First-principles data

DFT (PBEsol) run on LuCuO2 in #194 finished: single-crystal elastic constant C13 = 102.6 GPa, single-crystal elastic constant C33 = 318.7 GPa, single-crystal elastic constant C44 = 13.90 GPa, Poisson's ratio (Hill) = 0.374